Mo (Im-3m), (833) facet, unreconstructed (211) vicinal; RPBE on rescaled PBEsol geometries (remark: not checked against measurements); work function φ 3.8 eV; vs expt.: Mo (Im-3m): work function = 4.55 eV (zero-temperature intercept of linear fit in T)